DFT results

r²SCAN+rVV10 gives a surface Ru atom (bonded to O and 9 Ru, and to C of the adsorbate; 1.1 Å below the adsorbate-free surface's top heavy atom; one of 2 alike) beside intact adsorbed CH3 on Ru(0001) with one hcp-bound O atom per four top-layer Ru atoms (2×2 periodicity) (0.99 nm⁻² coverage) a ruthenium–oxygen bond length of 2.05 angstrom, a shortest Ru–Ru bond length of 2.55 angstrom, a longest Ru–Ru bond length of 2.87 angstrom and a distance from surface Ru to the bonded C atom of the adsorbate of 2.29 angstrom.